First-principles data

With DD-PBE0 on HSE06 geometries, we obtain for a Ni-on-B substitution in c-boron nitride (charge -1, spin 1, about Cs symmetry, nucleus: N with 3 B at 1.50 to 1.51 Å and 1 Ni at 1.82 Å, 1.82 Å from the atom with the most spin, mean of 2 alike) an isotropic ¹⁴N hyperfine coupling a of 5.72 MHz, an axial ¹⁴N hyperfine coupling b (A∥ = a + 2b) of 3.29 MHz, a quadrupole coupling eQVzz/h of ¹⁴N of -1.60 MHz and a net spin on the atom (in its Voronoi cell) of 0.101 electrons. With r²SCAN+rVV10, we obtain for a Janus MoSSe homobilayer with atomic sequence S-Mo-Se-Se-Mo-S and stacking sequence AbA BcB from bottom to top (4 GPa out-of-plane compression, bottom-to-top site notation, anions capitalized) (remark: not checked against measurements) an interlayer spacing between the facing atomic planes of 2.946 Å, an electrostatic potential step (vacuum above minus below) of -76.2 mV, an interlayer shear mode of rigid layers of 27.8 cm-1, an interlayer breathing mode of rigid layers of 49.9 cm-1, a splitting of the top two valence bands at K of 93 meV and a mean electrostatic potential at the upper layer's atoms minus the lower's of -71.4 mV. With GGA-PBEsol, we obtain for the band of the skeletal bend at Si bonded to two C, N and O (mixed with the skeletal bend at N bonded to two C and Si; In-O stretch of OH bonded to Ga and In; one mode per cell) at the reacting site before the step O-H* + O-SiMe2(NMe2)* → (O)2SiMe2* + HNMe2 (earlier: SiMe2(NMe2)2 binds at O-H and loses NMe2 as HNMe2) on amorphous InGaZnO₄ with 6.9 OH/nm² (supercell cross-section 1.2 nm²) (remark: not checked against measurements; one small patch, and a learned potential made the glass; less sure, as it couples to atoms that were held) an infrared intensity (per cell, field normal to the surface) of 3.6 km/mol. Calculations on an O atom (bonded to 2 In and 1 Ga; 2.55 Å from the defect) at an O vacancy holding one H (charge -1; as H on metal; the missing O was bonded to 1 In and 2 Ga; nearest metals Ga at 1.8 Å, Ga at 2.0 Å, In at 2.4 Å, Ga at 2.8 Å and In at 3.1 Å) in amorphous In-Ga oxide (In:Ga = 2:1) with r²SCAN (remark: not checked against measurements; a learned potential made the glass; it may ionize in a larger cell; metals trap two of the electrons, and in HSE06 such forms are almost never as stable as charge +1; without the cell's charged background, about 0.2 eV higher per unit of positive charge; with the core hole its sign may differ) yield an initial-state O 1s binding-energy shift (relative to its element's mean in the defect-free film) of -0.55 eV and an initial-state O 1s binding-energy shift (relative to the same atom without the defect) of -0.27 eV. Calculations on F in a subsurface interstitial site of stepped Rh(211) (4 F* per cell, areal density 5.6 nm⁻², weakest-binding one moved to its minimum-energy site 2.15–4.3 Å under the surface, other F* staying adsorbed) with rev-vdW-DF2 yield a vibrational frequency of F in the fixed host (lowest of three modes) of 379 cm⁻¹, a vibrational frequency of F in the fixed host (middle of three modes) of 395 cm⁻¹ and a vibrational frequency of F in the fixed host (highest of three modes) of 457 cm⁻¹. Calculations on Al substituting for Ni at the coincidence interface of Si-terminated NiSi₂(111) with Ti-terminated TiN(111) (lowest-energy site, one solute atom per 0.88 nm², 7:12 surface unit cell match, twist angle 10.9°, TiN strain -2.8% and -2.8%) with r²SCAN (remark: an idealized interface, with no sites tried inside the TiN) yield a shortest Al-Si distance from the solute of 2.45 Å, a shortest Al-Ti distance from the solute of 2.73 Å, a Bader charge of the Al solute of 1.55 e, a Hirshfeld magnetic moment of the Al solute of 0.00 μB and a Voronoi volume of the Al solute of 15.5 Å³. With DD-PBE0 on HSE06 geometries, we obtain for a C-on-P substitution neighboring a P-on-In antisite defect in zincblende indium(III) phosphide (space group F4̄3m, cubic) (charge 0, spin 1/2, about Cs symmetry, nucleus: P with 3 In at 2.56 to 2.58 Å and 1 P at 2.60 Å, with the most spin) a net spin on the atom (in its Voronoi cell) of 0.231 electrons. Calculations on the gas-phase ligand-exchange reaction RhF₆ + SiH₃N(CH₃)₂ → Rh(N(CH₃)₂)F₅ + SiH₃F with PW6B95-D3(BJ)//ωB97X-D3(BJ) (remark: not checked against measurements; spin-contaminated) yield a reaction enthalpy at 298 K of -363.1 kJ/mol.